compound; case; method; remark; La segregation energy with respect to the middle of the slab (negative values favour segregation) [eV per La]
a free-standing (001) film of 6 cation layers cut from polar orthorhombic (Pca21) Hf0.5Zr0.5O2; polar axis c, Hf and Zr in alternate planes, 1×2 cell, with 2 × (OH⁻ added on the positive face and H⁺ added on the negative face), doped with 2 La for Hf and 1 O vacancy per 53 Å² cell, dopants in the outermost cation layer at the polarization's negative face; r2SCAN on r2SCAN+rVV10 geometries; "the same calculation in r2SCAN+rVV10 missed its lab check; the doped film is only metastable with the dopants in the middle"; -1.125
a free-standing (001) film of 6 cation layers cut from polar orthorhombic (Pca21) HfO2; polar axis c, 1×2 cell, with 2 × (OH⁻ added on the positive face and H⁺ added on the negative face), doped with 1 La for Hf and 1 F for O per 52 Å² cell, dopants in the outermost cation layer at the polarization's negative face; one-shot HSE06 on r2SCAN+rVV10 orbitals and geometries; the same calculation in r2SCAN+rVV10 missed its lab check; -1.963
unsupported 6-cation-layer (100) slab cleaved from ferroelectric o-ZrO₂ (Pca21); polar axis c, 1×2 cell, bare, doped with 1 La for Zr and 1 interstitial H per 51 Å² cell, dopants in the outermost cation layer; PBEsol on r2SCAN+rVV10 geometries; "the same calculation in r2SCAN+rVV10 missed its lab check; the doped film is only metastable"; -2.198